silver hafnium fluoride Ag3HfF7 in Cm, No. 8, Cl_F defect (site 2 of 5), Cl doping level: 7.14% / PBEsol / d_avg (doped site to nearest atom) 2.402 angstrom / per-atom volume change ΔV/V_0 6.452 %
Ti-Ag-Al compound TiAgAl2 in P4mm, No. 99, neutral V_Ag defect, 32-atom supercell / r²SCAN / average outward breathing displacement of the defect's nearest neighbours -0.054 angstrom / maximum displacement of a host atom from its unrelaxed position 0.147 angstrom
Ta3TiC2Sn2(11-20) slab in P3m1, No. 156, 6.4-Å-thick slab / HSE06 / average DOS within approximately ±0.2 eV of the Fermi level 0.368 states/eV per atom
Sr3ScTa2O9 in P-3m1, neutral Sc-on-Sr antisite (site 1 of 2), 30-atom cell, from the pure elements / PBEsol / ΔE_f 3.2 eV
Co-Pd-Ni compound Co7Pd4Ni3 in P3m1, No. 156 / r²SCAN / average DOS within approximately ±0.4 eV of the Fermi level 0.897 states/eV per atom / spin polarisation in the vicinity of the Fermi level -62.64 % / G_VRH 71.38 GPa / Young's modulus E in the Hill approximation 191.6 GPa / elastic tensor component C11 334.6 GPa / elastic tensor component C12 158.5 GPa
barium copper silicide BaCu2Si in Pmmn, No. 59, (100) face, 6.2-Å-thick slab / r2SCAN+SOC / work function 3.1 eV
Sn2Pt3SSe9 in P3m1, No. 156, neutral V_Se defect (site 3 of 9), 45-atom supercell / r2SCAN+D3(BJ) / average outward breathing displacement of the defect's nearest neighbours 0.021 angstrom / maximum displacement of a host atom from its unrelaxed position 0.092 angstrom
ordered Mg0.4Zn0.6Te(100) slab in I-4m2, No. 119, 6.6-Å-thick slab / r²SCAN / ionisation energy 5.5 eV